{"formula": "amorphous Zr69Al19Ti12 oxide", "xc": "r²SCAN with HSE06's shift", "remark": "a learned potential made the glass", "theoretical Tauc bandgap Eg [eV]": 4.433, "optical constant n at 633 nm": 2.137}